Calculated properties

With r2SCAN with a full core hole, we obtain for an O atom (neighbours Ga at 1.95 Å (which has 4 O), In at 2.16 Å (5 O), In at 2.25 Å (5 O), In at 2.34 Å (6 O)) in a-InGaZnO$_{4}$ model prepared by cooling at 3 K/ps (melt-quench model no. 7, without defects, 1 eV smearing, energy calibration from the experimental ZnO peak position) (remark: such values missed their lab check; a learned potential made the glass) an onset of the O K-edge absorption (where the cross-section reaches 0.25 Mb) of 532.25 eV, a centroid of the O K-edge absorption (over 528 to 548 eV) of 537.99 eV, a peak energy of the O K-edge absorption (1st of 2 peaks) of 533.7 eV and a peak energy of the O K-edge absorption (2nd of 2 peaks) of 539.3 eV.

With r2SCAN with a full core hole, we obtain for an O atom (neighbours Zn at 2.00 Å (which has 4 O), Zn at 2.01 Å (4 O), In at 2.15 Å (6 O), Zn at 2.20 Å (5 O)) in amorphous ternary oxide containing indium and zinc in a mole ratio of 2 to 1 (melt-quench model no. 2, without defects, 1 eV smearing, energy calibration from the experimental ZnO peak position) (remark: such values missed their lab check; a learned potential made the glass) an onset of the O K-edge absorption (where the cross-section reaches 0.25 Mb) of 531.74 eV, a centroid of the O K-edge absorption (over 528 to 548 eV) of 538.26 eV, a peak energy of the O K-edge absorption (1st of 4 peaks) of 533.8 eV, a peak energy of the O K-edge absorption (2nd of 4 peaks) of 537.8 eV, a peak energy of the O K-edge absorption (3rd of 4 peaks) of 541.2 eV and a peak energy of the O K-edge absorption (4th of 4 peaks) of 546.3 eV.

With r2SCAN with a full core hole, we obtain for an O atom (neighbours In at 2.03 Å (which has 5 O), In at 2.07 Å (6 O), In at 2.10 Å (6 O)) in amorphous ternary oxide containing indium and gallium in a mole ratio of 2 to 1 (melt-quench model no. 4, without defects, 1 eV smearing, energy calibration from the experimental ZnO peak position) (remark: such values missed their lab check; a learned potential made the glass) an onset of the O K-edge absorption (where the cross-section reaches 0.25 Mb) of 531.41 eV, a centroid of the O K-edge absorption (over 528 to 548 eV) of 538.31 eV, a peak energy of the O K-edge absorption (1st of 3 peaks) of 532.8 eV, a peak energy of the O K-edge absorption (2nd of 3 peaks) of 539.3 eV and a peak energy of the O K-edge absorption (3rd of 3 peaks) of 541.0 eV.

With r2SCAN with half a core hole, we obtain for an O atom (neighbours Ga at 1.90 Å (which has 4 O), Ga at 2.02 Å (5 O), In at 2.04 Å (4 O); 3.97 Å from the defect) at an O vacancy (charge +2; the missing O was bonded to 3 Ga; nearest metals Ga at 2.1 Å, Ga at 2.4 Å, Ga at 2.5 Å, In at 3.2 Å and Ga at 3.3 Å) in amorphous ternary oxide containing indium and gallium in a mole ratio of 1 to 2 (1 eV broadening, energies calibrated against the measured ZnO peak) (remark: such values missed their lab check; a learned potential made the glass) an onset of the O K-edge absorption (where the cross-section reaches 0.25 Mb) of 531.85 eV, a centroid of the O K-edge absorption (over 528 to 548 eV) of 538.90 eV, a peak energy of the O K-edge absorption (1st of 5 peaks) of 534.6 eV, a peak energy of the O K-edge absorption (2nd of 5 peaks) of 537.8 eV, a peak energy of the O K-edge absorption (3rd of 5 peaks) of 539.4 eV and a peak energy of the O K-edge absorption (4th of 5 peaks) of 541.7 eV.

With r2SCAN with a full core hole, we obtain for an O atom (neighbours Zn at 2.04 Å (which has 4 O), Zn at 2.12 Å (5 O), In at 2.14 Å (6 O), In at 2.17 Å (5 O)) in amorphous ternary oxide containing indium and zinc in a mole ratio of 1 to 3 (melt-quench model no. 5, without defects, 1 eV smearing, energy calibration from the experimental ZnO peak position) (remark: such values missed their lab check; a learned potential made the glass) an onset of the O K-edge absorption (where the cross-section reaches 0.25 Mb) of 531.62 eV, a centroid of the O K-edge absorption (over 528 to 548 eV) of 538.11 eV, a peak energy of the O K-edge absorption (1st of 2 peaks) of 533.4 eV and a peak energy of the O K-edge absorption (2nd of 2 peaks) of 538.3 eV.

With r2SCAN with half a core hole, we obtain for an O atom (neighbours In at 2.09 Å (which has 5 O), In at 2.10 Å (5 O), In at 2.13 Å (5 O), In at 2.26 Å (5 O); 2.72 Å from the defect) at an O vacancy (charge 0; the missing O was bonded to 3 In and 2 Zn; nearest metals In at 1.5 Å, In at 2.3 Å, In at 2.4 Å, Zn at 2.4 Å and Zn at 2.5 Å) in amorphous In-Ga-Zn oxide (In:Ga:Zn = 4:1:1) (1 eV broadening, energy scale calibrated to ZnO's measured peak) (remark: such values missed their lab check; a learned potential made the glass) an onset of the O K-edge absorption (where the cross-section reaches 0.25 Mb) of 531.64 eV, a centroid of the O K-edge absorption (over 528 to 548 eV) of 538.53 eV, a peak energy of the O K-edge absorption (1st of 3 peaks) of 533.4 eV, a peak energy of the O K-edge absorption (2nd of 3 peaks) of 539.9 eV and a peak energy of the O K-edge absorption (3rd of 3 peaks) of 546.2 eV.

With r2SCAN with half a core hole, we obtain for an O atom (neighbours In at 2.03 Å (which has 4 O), In at 2.13 Å (6 O), In at 2.15 Å (5 O)) in amorphous In2O3 (defect-free, quenched sample 7, 1 eV broadening, energy scale calibrated to ZnO's measured peak) (remark: such values missed their lab check; a learned potential made the glass) an onset of the O K-edge absorption (where the cross-section reaches 0.25 Mb) of 530.69 eV, a centroid of the O K-edge absorption (over 528 to 548 eV) of 538.32 eV, a peak energy of the O K-edge absorption (1st of 2 peaks) of 533.1 eV and a peak energy of the O K-edge absorption (2nd of 2 peaks) of 539.1 eV.

Calculations on an O atom (neighbours Ga at 1.88 Å (which has 5 O), Ga at 1.88 Å (4 O), In at 2.15 Å (6 O), Zn at 2.33 Å (5 O)) in amorphous In-Ga-Zn oxide (In:Ga:Zn = 2:3:1) (defect-free, quenched sample 6, 1 eV broadening, energy scale calibrated to ZnO's measured peak) with r2SCAN with half a core hole (remark: such values missed their lab check; a learned potential made the glass) yield an onset of the O K-edge absorption (where the cross-section reaches 0.25 Mb) of 533.06 eV, a centroid of the O K-edge absorption (over 528 to 548 eV) of 538.94 eV, a peak energy of the O K-edge absorption (1st of 2 peaks) of 535.4 eV and a peak energy of the O K-edge absorption (2nd of 2 peaks) of 537.5 eV.

With LAK with a full core hole on r2SCAN geometries, we obtain for an O atom (neighbours Zn at 1.88 Å (which has 3 O), In at 2.07 Å (5 O), In at 2.15 Å (5 O), Zn at 2.22 Å (5 O)) in amorphous In-Ga-Zn oxide (In:Ga:Zn = 2:1:3) (defect-free, quenched sample 3, 1 eV broadening, energy scale calibrated to ZnO's measured peak) (remark: such values missed their lab check; a learned potential made the glass) an onset of the O K-edge absorption (where the cross-section reaches 0.25 Mb) of 531.79 eV, a centroid of the O K-edge absorption (over 528 to 548 eV) of 538.55 eV, a peak energy of the O K-edge absorption (1st of 2 peaks) of 533.4 eV and a peak energy of the O K-edge absorption (2nd of 2 peaks) of 542.8 eV.

With LAK with a full core hole on r2SCAN geometries, we obtain for an O atom (neighbours Zn at 1.94 Å (which has 3 O), Zn at 1.97 Å (4 O), Zn at 1.99 Å (3 O), Zn at 2.03 Å (4 O); 2.61 Å from the defect) at an O vacancy (charge 0; the missing O was bonded to 2 In and 2 Zn; nearest metals In at 1.7 Å, Zn at 1.7 Å, In at 2.4 Å, Zn at 2.7 Å and Zn at 3.1 Å) in amorphous phase of In-Ga-Zn-O with 5:1:6 cation stoichiometry (1 eV broadening, energies calibrated against the measured ZnO peak) (remark: such values missed their lab check; a learned potential made the glass) an onset of the O K-edge absorption (where the cross-section reaches 0.25 Mb) of 531.92 eV, a centroid of the O K-edge absorption (over 528 to 548 eV) of 538.34 eV, a peak energy of the O K-edge absorption (1st of 3 peaks) of 535.0 eV, a peak energy of the O K-edge absorption (2nd of 3 peaks) of 538.4 eV and a peak energy of the O K-edge absorption (3rd of 3 peaks) of 543.8 eV.

Calculations on an O atom (neighbours Ga at 1.86 Å (which has 4 O), Ga at 1.90 Å (5 O), Ga at 1.99 Å (5 O)) in amorphous Ga-Zn oxide (Ga:Zn = 5:1) (defect-free, quenched sample 5, 1 eV broadening, energy scale calibrated to ZnO's measured peak) with LAK with a full core hole on r2SCAN geometries (remark: such values missed their lab check; a learned potential made the glass) yield an onset of the O K-edge absorption (where the cross-section reaches 0.25 Mb) of 532.99 eV, a centroid of the O K-edge absorption (over 528 to 548 eV) of 538.72 eV, a peak energy of the O K-edge absorption (1st of 4 peaks) of 534.5 eV, a peak energy of the O K-edge absorption (2nd of 4 peaks) of 536.4 eV, a peak energy of the O K-edge absorption (3rd of 4 peaks) of 540.2 eV and a peak energy of the O K-edge absorption (4th of 4 peaks) of 542.9 eV.

Calculations on an O atom (neighbours Zn at 1.92 Å (which has 4 O), Ga at 1.94 Å (5 O), Zn at 1.96 Å (4 O), Zn at 2.09 Å (4 O)) in amorphous In-Ga-Zn oxide (In:Ga:Zn = 1:3:6) (defect-free, quenched sample 7, 1 eV broadening, energy scale calibrated to ZnO's measured peak) with r2SCAN with half a core hole (remark: such values missed their lab check; a learned potential made the glass) yield an onset of the O K-edge absorption (where the cross-section reaches 0.25 Mb) of 532.07 eV, a centroid of the O K-edge absorption (over 528 to 548 eV) of 539.44 eV, a peak energy of the O K-edge absorption (1st of 4 peaks) of 535.0 eV, a peak energy of the O K-edge absorption (2nd of 4 peaks) of 537.6 eV, a peak energy of the O K-edge absorption (3rd of 4 peaks) of 540.4 eV and a peak energy of the O K-edge absorption (4th of 4 peaks) of 544.4 eV.

Calculations on an O atom (neighbours Ga at 1.89 Å (which has 4 O), Zn at 1.92 Å (4 O), In at 2.08 Å (5 O)) in amorphous phase of In-Ga-Zn-O with 1:1:2 cation stoichiometry (melt-quench model no. 5, without defects, 1 eV smearing, energy calibration from the experimental ZnO peak position) with LAK with a full core hole on r2SCAN geometries (remark: such values missed their lab check; a learned potential made the glass) yield an onset of the O K-edge absorption (where the cross-section reaches 0.25 Mb) of 531.88 eV, a centroid of the O K-edge absorption (over 528 to 548 eV) of 538.58 eV, a peak energy of the O K-edge absorption (1st of 2 peaks) of 534.6 eV and a peak energy of the O K-edge absorption (2nd of 2 peaks) of 537.2 eV.

Calculations on the O atom (of those within 4 Å) whose 1s level changes most at an O vacancy (charge +2) in amorphous ternary oxide containing indium and gallium in a mole ratio of 1 to 1 with r2SCAN with half a core hole (remark: such values missed their lab check; a learned potential made the glass; some sites aren't minima in HSE06; some sites include a lasting rearrangement of the glass) yield an onset of the O K-edge absorption (where the cross-section reaches 0.25 Mb, with 1 eV broadening, calibrated to ZnO's measured peak, mean over 38 sites) of 531.76 eV, an onset of the O K-edge absorption (where the cross-section reaches 0.25 Mb, with 1 eV broadening, calibrated to ZnO's measured peak, lowest of 38 sites) of 530.61 eV, an onset of the O K-edge absorption (where the cross-section reaches 0.25 Mb, with 1 eV broadening, calibrated to ZnO's measured peak, highest of 38 sites) of 532.97 eV, a scatter (1σ) of the onset of the O K-edge absorption (over 38 sites) of 0.56 eV, an onset of the O K-edge absorption (where the cross-section reaches 0.25 Mb, with 1 eV broadening, calibrated to ZnO's measured peak, mean over the 10 sites where it's bonded to 2 In and 1 Ga) of 531.43 eV and an onset of the O K-edge absorption (where the cross-section reaches 0.25 Mb, with 1 eV broadening, calibrated to ZnO's measured peak, mean over the 3 sites where it's bonded to 2 In and 2 Ga) of 532.50 eV.

With r2SCAN with a full core hole, we obtain for an O atom (neighbours Zn at 1.86 Å (which has 4 O), Zn at 1.88 Å (4 O), Zn at 1.91 Å (4 O)) in amorphous ternary oxide containing gallium and zinc in a mole ratio of 1 to 2 (melt-quench model no. 6, without defects, 1 eV smearing, energy calibration from the experimental ZnO peak position) (remark: such values missed their lab check; a learned potential made the glass) an onset of the O K-edge absorption (where the cross-section reaches 0.25 Mb) of 531.65 eV, a centroid of the O K-edge absorption (over 528 to 548 eV) of 538.63 eV, a peak energy of the O K-edge absorption (1st of 2 peaks) of 535.6 eV and a peak energy of the O K-edge absorption (2nd of 2 peaks) of 538.2 eV.

With r2SCAN with half a core hole, we obtain for an O atom (neighbours Ga at 1.86 Å (which has 4 O), Ga at 1.87 Å (4 O), Ga at 2.13 Å (5 O)) in amorphous ternary oxide containing indium and gallium in a mole ratio of 1 to 5 (melt-quench model no. 3, without defects, 1 eV smearing, energy calibration from the experimental ZnO peak position) (remark: such values missed their lab check; a learned potential made the glass) an onset of the O K-edge absorption (where the cross-section reaches 0.25 Mb) of 532.46 eV, a centroid of the O K-edge absorption (over 528 to 548 eV) of 539.17 eV, a peak energy of the O K-edge absorption (1st of 4 peaks) of 535.0 eV, a peak energy of the O K-edge absorption (2nd of 4 peaks) of 536.8 eV, a peak energy of the O K-edge absorption (3rd of 4 peaks) of 538.5 eV and a peak energy of the O K-edge absorption (4th of 4 peaks) of 540.0 eV.

Calculations on an O atom (neighbours In at 2.09 Å (which has 5 O), Zn at 2.11 Å (5 O), In at 2.12 Å (5 O), In at 2.19 Å (6 O)) in amorphous In-Zn oxide (In:Zn = 1:1) (defect-free, quenched sample 6, 1 eV broadening, energy scale calibrated to ZnO's measured peak) with r2SCAN with half a core hole (remark: such values missed their lab check; a learned potential made the glass) yield an onset of the O K-edge absorption (where the cross-section reaches 0.25 Mb) of 531.88 eV, a centroid of the O K-edge absorption (over 528 to 548 eV) of 538.55 eV, a peak energy of the O K-edge absorption (1st of 3 peaks) of 534.6 eV, a peak energy of the O K-edge absorption (2nd of 3 peaks) of 536.8 eV and a peak energy of the O K-edge absorption (3rd of 3 peaks) of 539.5 eV.

With LAK with a full core hole on r2SCAN geometries, we obtain for an O atom (neighbours Ga at 1.81 Å (which has 4 O), Ga at 1.94 Å (6 O), Ga at 1.98 Å (5 O)) in amorphous In-Ga-Zn oxide (In:Ga:Zn = 1:4:1) (defect-free, quenched sample 1, 1 eV broadening, energy scale calibrated to ZnO's measured peak) (remark: such values missed their lab check; a learned potential made the glass) an onset of the O K-edge absorption (where the cross-section reaches 0.25 Mb) of 532.44 eV, a centroid of the O K-edge absorption (over 528 to 548 eV) of 538.83 eV, a peak energy of the O K-edge absorption (1st of 3 peaks) of 534.6 eV, a peak energy of the O K-edge absorption (2nd of 3 peaks) of 539.2 eV and a peak energy of the O K-edge absorption (3rd of 3 peaks) of 540.9 eV.

Calculations on an O atom (neighbours Ga at 1.91 Å (which has 3 O), Zn at 1.94 Å (4 O), Zn at 2.11 Å (4 O), Zn at 2.13 Å (4 O); 2.37 Å from the defect) at an O vacancy (charge 0; the missing O was bonded to 2 Ga and 1 Zn; nearest metals Ga at 1.4 Å, Ga at 1.5 Å, Zn at 2.1 Å, Zn at 3.1 Å and Ga at 3.1 Å) in amorphous Ga-Zn oxide (Ga:Zn = 2:1) (1 eV broadening, energy scale calibrated to ZnO's measured peak) with r2SCAN with a full core hole (remark: such values missed their lab check; a learned potential made the glass) yield an onset of the O K-edge absorption (where the cross-section reaches 0.25 Mb) of 532.04 eV, a centroid of the O K-edge absorption (over 528 to 548 eV) of 538.69 eV, a peak energy of the O K-edge absorption (1st of 3 peaks) of 534.2 eV, a peak energy of the O K-edge absorption (2nd of 3 peaks) of 535.7 eV and a peak energy of the O K-edge absorption (3rd of 3 peaks) of 545.8 eV.

With r2SCAN with a full core hole, we obtain for an O atom (of a hydroxyl; neighbours Ga at 1.88 Å (which has 4 O), Zn at 2.00 Å (5 O); H at 0.966 Å; 0.97 Å from the defect) at interstitial H (charge +1; as a hydroxyl; nearest metals Ga at 2.4 Å, Zn at 2.4 Å, Ga at 3.0 Å, Zn at 3.1 Å and Zn at 3.5 Å) in amorphous ternary oxide containing gallium and zinc in a mole ratio of 1 to 1 (1 eV broadening, energies calibrated against the measured ZnO peak) (remark: such values missed their lab check; a learned potential made the glass) an onset of the O K-edge absorption (where the cross-section reaches 0.25 Mb) of 533.45 eV, a centroid of the O K-edge absorption (over 528 to 548 eV) of 539.31 eV, a peak energy of the O K-edge absorption (1st of 2 peaks) of 536.0 eV and a peak energy of the O K-edge absorption (2nd of 2 peaks) of 542.4 eV.

With LAK with a full core hole on r2SCAN geometries, we obtain for the O atom (of those within 4 Å) whose 1s level changes most at an O vacancy (charge +2) in amorphous ternary oxide containing gallium and zinc in a mole ratio of 1 to 5 (remark: such values missed their lab check; a learned potential made the glass; some sites include a lasting rearrangement of the glass) an onset of the O K-edge absorption (where the cross-section reaches 0.25 Mb, with 1 eV broadening, calibrated to ZnO's measured peak, mean over 29 sites) of 531.73 eV, an onset of the O K-edge absorption (where the cross-section reaches 0.25 Mb, with 1 eV broadening, calibrated to ZnO's measured peak, lowest of 29 sites) of 530.74 eV, an onset of the O K-edge absorption (where the cross-section reaches 0.25 Mb, with 1 eV broadening, calibrated to ZnO's measured peak, highest of 29 sites) of 532.49 eV, a scatter (1σ) of the onset of the O K-edge absorption (over 29 sites) of 0.45 eV, an onset of the O K-edge absorption (where the cross-section reaches 0.25 Mb, with 1 eV broadening, calibrated to ZnO's measured peak, mean over the 5 sites where it's bonded to 1 Ga and 2 Zn) of 531.48 eV and an onset of the O K-edge absorption (where the cross-section reaches 0.25 Mb, with 1 eV broadening, calibrated to ZnO's measured peak, mean over the 12 sites where it's bonded to 1 Ga and 3 Zn) of 531.92 eV.

Calculations on an O atom (neighbours In at 2.08 Å (which has 5 O), In at 2.11 Å (4 O), In at 2.15 Å (5 O); 2.4 Å from the defect) at an O vacancy (charge 0; the missing O was bonded to 4 In; nearest metals In at 1.7 Å, In at 2.1 Å, In at 2.2 Å, In at 2.4 Å and Ga at 3.4 Å) in amorphous phase of In-Ga-Zn-O with 3:1:2 cation stoichiometry (1 eV broadening, energies calibrated against the measured ZnO peak) with LAK with a full core hole on r2SCAN geometries (remark: such values missed their lab check; a learned potential made the glass; includes a lasting rearrangement of the glass) yield an onset of the O K-edge absorption (where the cross-section reaches 0.25 Mb) of 530.61 eV, a centroid of the O K-edge absorption (over 528 to 548 eV) of 538.17 eV, a peak energy of the O K-edge absorption (1st of 4 peaks) of 532.8 eV, a peak energy of the O K-edge absorption (2nd of 4 peaks) of 534.5 eV, a peak energy of the O K-edge absorption (3rd of 4 peaks) of 537.7 eV and a peak energy of the O K-edge absorption (4th of 4 peaks) of 544.2 eV.

With r2SCAN with half a core hole, we obtain for an O atom (neighbours Zn at 1.94 Å (which has 4 O), In at 2.02 Å (6 O), In at 2.08 Å (6 O)) in amorphous ternary oxide containing indium and zinc in a mole ratio of 5 to 1 (melt-quench model no. 3, without defects, 1 eV smearing, energy calibration from the experimental ZnO peak position) (remark: such values missed their lab check; a learned potential made the glass) an onset of the O K-edge absorption (where the cross-section reaches 0.25 Mb) of 531.47 eV, a centroid of the O K-edge absorption (over 528 to 548 eV) of 538.73 eV, a peak energy of the O K-edge absorption (1st of 3 peaks) of 533.5 eV, a peak energy of the O K-edge absorption (2nd of 3 peaks) of 537.9 eV and a peak energy of the O K-edge absorption (3rd of 3 peaks) of 544.8 eV.

With LAK with a full core hole on r2SCAN geometries, we obtain for an O atom (neighbours Ga at 1.84 Å (which has 4 O), Ga at 1.86 Å (4 O), In at 2.13 Å (5 O); 2.41 Å from the defect) at an O vacancy (charge +2; the missing O was bonded to 2 In and 1 Ga; nearest metals Ga at 2.1 Å, In at 2.2 Å, In at 2.3 Å, In at 3.1 Å and Zn at 3.4 Å) in amorphous phase of In-Ga-Zn-O with 3:1:1 cation stoichiometry (1 eV broadening, energies calibrated against the measured ZnO peak) (remark: such values missed their lab check; a learned potential made the glass) an onset of the O K-edge absorption (where the cross-section reaches 0.25 Mb) of 532.48 eV, a centroid of the O K-edge absorption (over 528 to 548 eV) of 538.49 eV, a peak energy of the O K-edge absorption (1st of 2 peaks) of 535.2 eV and a peak energy of the O K-edge absorption (2nd of 2 peaks) of 539.0 eV.